Within DFT (PBEsol), half-Heusler MgAuSn (F-43m) is found to have an electronic density of states near the Fermi level (within about 0.2 eV) of 0.338 states/eV per atom, a Fermi velocity averaged over the Fermi surface of 10.13 10⁵ m/s, a Voigt–Reuss–Hill shear modulus of 30.64 GPa, an isotropic Young's modulus in the Voigt–Reuss–Hill (VRH) scheme of 81.31 GPa, an elastic constant C11 of 111.8 GPa and an elastic constant C12 of 61.53 GPa.
MnVO2S2 (Pm) (at 8 GPa) was studied in DFT (PBEsol), where its electronic density of states near the Fermi level (within about 0.2 eV) equals 0.586 states/eV per atom, its DOS spin polarization near EF equals -41.49 % and its maximum site-projected spin moment equals 2.191 μB.